## AgB2CuS4 (I-4), +2.4% (100) biaxial strain, out-of-plane dimension fixed
PBEsol results
remark: without LO-TO splitting
highest-frequency Γ mode without LO–TO splitting: 614 cm⁻¹

## Bi2O2S (P-3m1)
PBEsol results
remark: without LO-TO splitting
highest-frequency Γ mode without LO–TO splitting: 376 cm⁻¹